DFT results

RbLiSe (P4/nmm) by PET-OMat-S+D3(BJ) (machine-learned potential) => lowest Γ-point phonon frequency excluding acoustic modes (imaginary reported as negative) 70.92 cm^-1